* C<sub>4</sub>H<sub>16</sub>N<sub>2</sub>O<sub>10</sub> (P-1): r2SCAN+rVV10 shifted to the HSE06 gap static refractive index n(0) 1.56, high-frequency dielectric constant 2.42, real part of the complex refractive index at 589 nm 1.57, long-wavelength Δn 0.131, birefringence value (Δn) at λ = 589 nm 0.137, Abbe number (ν<sub>d</sub>) 72
* Ba<sub>2</sub>PuO<sub>3</sub> (barium plutonium oxide) (Cmc2<sub>1</sub>): r2SCAN shifted to the HSE06 gap static refractive index n(0) 2.46, high-frequency dielectric constant 6.07, real part of the complex refractive index at 589 nm 2.34, long-wavelength Δn 0.234, birefringence value (Δn) at λ = 589 nm 0.340, photon energy at which the direct absorption coefficient reaches 1 μm⁻¹ 1.27 eV